Simulation summary

ωB97X-D3(BJ) gives gaseous C3F6⁻ (doublet, anion of: hexafluoropropene) a least positive Hirshfeld spin population of any carbon atom of 0.05 and a highest Hirshfeld atomic spin density on any C atom of 0.50.
ωB97X-D3(BJ) predicts that gaseous CF3C≡CF⁺ (doublet, cation of: tetrafluoropropyne) has a least positive Hirshfeld spin population of any carbon atom of 0.01 and a highest Hirshfeld atomic spin density on any C atom of 0.48.
ωB97X-D3(BJ) predicts that gaseous c-C4F6⁺ (doublet, cation of: hexafluorocyclobutene) has a least positive Hirshfeld spin population of any carbon atom of 0.03 and a highest Hirshfeld atomic spin density on any C atom of 0.32.
ωB97X-D3(BJ) predicts that gaseous C6F6⁺ (doublet, cation of: hexafluorobenzene) has a least positive Hirshfeld spin population of any carbon atom of 0.05 and a highest Hirshfeld atomic spin density on any C atom of 0.28.